Calculated properties

amorphous SiO2 with 4.1 OH/nm², reaction nPrCOOH → C4H7O2* + H* (by O-H scission, opening one of the surface's Si-O bonds; nPrCOOH = butanoic acid), supercell area of 1.45 nm² / ωB97M-V//r2SCAN+rVV10 (remark: r2SCAN+rVV10 missed its lab check on barriers; one patch of a glass that a learned potential made; the slab has a lower form) / transition-state energy relative to the adsorbed state: 1.12 eV / transition-state energy referenced to the reactants at infinite separation: -0.19 eV
Cu(100), with half a layer of Cl in fourfold hollows (c(2×2)), H2 adsorbed, supercell area of 1.01 nm² / transition-state theory on rev-vdW-DF2//r2SCAN+rVV10 (remark: not checked against measurements) / base-10 logarithm of the rate constant for desorption of the intact molecule in s⁻¹ at 150 °C: 12.0 / base-10 logarithm of the rate constant for desorption of the intact molecule in s⁻¹ at 250 °C: 11.9 / base-10 logarithm of the rate constant for desorption of the intact molecule in s⁻¹ at 350 °C: 11.9 / base-10 logarithm of the rate constant for desorption of the intact molecule in s⁻¹ at 450 °C: 11.8
CoSi [P213], randomly located carbon interstitial defects (C_i), 6.2 defects per 100 lattice sites / DFT-PBEsol (remark: the interstitials may not be on their most stable site; a cell changed shape, which a film might not allow; not fully relaxed) / N(EF): 0.35 states/(eV atom)
5-layer stack of BN in Ab Bc Ca Ac Cb stacking, sites labeled bottom to top, uppercase for anions and lowercase for cations / optB86b-vdW (remark: not checked against measurements) / fixed lattice constant (a = a_monolayer): 2.510 Å / binding energy per pair of adjacent layers: 25.48 meV/Å² / electrostatic potential difference (vacuum above minus vacuum below): 432.7 mV / P_2D (out of plane, positive upward): 3.831 pC/m
gaseous MoCl4 / ωB97M(2)//PBE0-D3(BJ) / EBS(MS = 0) − E(S = 1): 31.2 kJ/mol
an extra Ir atom in amorphous Ru50Zr50, relaxed from the largest voids, mean over sites / PBEsol on r2SCAN geometries (remark: not checked against measurements; a learned potential made the glass) / E_sol vs. bulk Ir: -0.87 eV / saddle-point energy of the lowest-barrier hop relative to bulk Ir: 0.35 eV
bare TiN(100), reaction Ru(EtCp)2 → C14H17Ru* + H* (by C-H scission, on the surface's metal atoms; Ru(EtCp)2 = bis(ethylcyclopentadienyl)ruthenium) at a full inhibitor layer of hexanethiol (bound by HexSH → C6H13S* + ½ H2; 5.6 per nm²), 1.78 nm² cell, gas at 10 Pa / transition-state theory on rev-vdW-DF2//r2SCAN+rVV10 (remark: not checked against measurements; from a constrained structure, not a true saddle; its electronic state is in doubt; the final products' energy is unknown; with estimated vibrations) / log10 of the net rate per site in s⁻¹ at 150 °C, ignoring competing reactions: -80.7 / log10 of the net rate per site in s⁻¹ at 250 °C, ignoring competing reactions: -65.5 / log10 of the net rate per site in s⁻¹ at 350 °C, ignoring competing reactions: -55.1
CCC adsorbed on Si-terminated PtSi(011) (axes b < a < c) / r2SCAN+rVV10//rev-vdW-DF2 (remark: the same calculation in rev-vdW-DF2 missed its lab check; the surface itself rearranges) / formation energy relative to CH4(g) and H2(g): 7.09 eV
Rh(PF3)3* → Rh(PF3)2* + PF3* over the Si-terminated (011) facet of RhSi (MnP-type structure, b < a < c) / harmonic transition-state theory on rev-vdW-DF2 (remark: this method missed its lab check on barriers) / lg(k_fwd/s⁻¹) at 200 °C: 5.0 / lg(k_fwd/s⁻¹) at 300 °C: 6.3 / lg(k_fwd/s⁻¹) at 400 °C: 7.2 / common logarithm of the rate constant of the back reaction in s⁻¹ per site, at 300 °C and unit coverages: 2.9
CH4 adsorbed on CH-precovered Rh(111) with 4.0 CH per nm², A = 1.01 nm² / optB88-vdW//rev-vdW-DF2 (remark: the same calculation in rev-vdW-DF2 missed its lab check on clean surfaces) / ΔE_ads (negative for stable adsorption): -0.22 eV / change in adsorption energy relative to the clean surface (positive = weaker binding): -0.03 eV
AlN(10-10) surface terminated by one NH2 per top-layer Al and one H per top-layer N, reaction N-H* + N-AlCl2* → (N)2AlCl* + HCl (later ligand exchange; following N-H* + AlCl3 → N-AlCl2* + HCl; the grafted Al is bonded to one N and two NH2 of the surface), surface supercell of 0.93 nm² / r2SCAN+rVV10 (remark: may be largely strain; other bonds change too) / zero-point vibrational energy (ZPVE) correction to the reaction energy for forming the separated products: -0.21 eV
β-Ga2O3, gallium-site hafnium, +1 charge state, on the gallium site with 6 oxygen neighbors between 1.94 and 2.07 Å / DFT-r2SCAN / q_Bader(O) averaged over 3 atoms 2.0 Å from the defect center: -1.30 e / q_Bader(O) averaged over 3 atoms 2.1 Å from the defect center: -1.33 e / q_Bader(Ga) averaged over 2 atoms 3.1 Å from the defect center: 2.00 e / q_Bader(Ga) averaged over 2 atoms 3.2 Å from the defect center: 2.00 e / atoms-in-molecules (AIM) charge of one oxygen atom 3.3 Å from the defect's center: -1.30 e / q_Bader(Ga) averaged over 2 atoms 3.3 Å from the defect center: 1.92 e
Si(100)-(2×1):H with one H on each dimer atom, etch step F2(g) → F (on a further Si and a further Si) + F (on a further Si), with the surface's Si-Si parted (the first reaction of F2 near the Si-Ge back bond of (*Ge)(*Si)(*SiH)SiH; Ge in place of one of the site's Si neighbours), cell area 1.18 nm² / rev-vdW-DF2//r2SCAN+rVV10 (remark: not checked against measurements) / reaction energy from the separated reactants to the product: -5.42 eV
β-Si3N4(0001) with NH2 and NH coverages of 6.0 and 6.0 nm⁻², band of the Si-N stretch of NH2 bonded to Si (mixed with the motion of the slab's own bonds; one mode per cell) at the reacting site after the step N-MoF5* + NH3 → N-MoF4(NH2)* + HF (earlier: MoF6 binds at N-H and loses F as HF; one surface proton had also moved), simulation cell of 1.5 nm² / DFT-PBEsol (remark: the product may have lower forms) / average length of the bonds undergoing the stretching vibration: 1.729 Å
InGaZnO4 in the R3m structure with 11.1% Hf occupancy of the Ga positions (dopant density 1.4×10²¹ cm⁻³), crystal with separate Ga and Zn layers, neutral dopants in a periodic supercell, undoped r2SCAN lattice parameters, without SOC / HSE06 on r2SCAN geometries (remark: this method missed its lab check) / calculated Eg(charged) − Eg(neutral) for the undoped host with as many extra electrons in jellium: -0.130 eV / optical band gap widening (undoped host, same electron concentration, jellium background): 1.257 eV / optical effective mass m*_opt of the dopant-free host with as many extra electrons and a uniform neutralizing background: 0.443 m_e / unscreened plasma energy ħω_p of the undoped host at the same electron density in jellium: 2.06 eV
Si-doped polar orthorhombic (Pca2_1) Hf0.5Zr0.5O2 with Si on 3.12% of the cation sites and uncompensated vacancies on 3.12% of the O sites, fully relaxed, one Zr16Hf15SiO62 special quasirandom structure (SQS), single-domain, x_1 along the long axis and x_3 along P, with P referenced to fluorite / DFT-HSE06 (remark: not checked against measurements) / elastic constant C11: 338 GPa / elastic constant C22: 369 GPa / elastic constant C33: 380 GPa / elastic constant C23: 119 GPa / elastic constant C13: 95 GPa / elastic constant C12: 118 GPa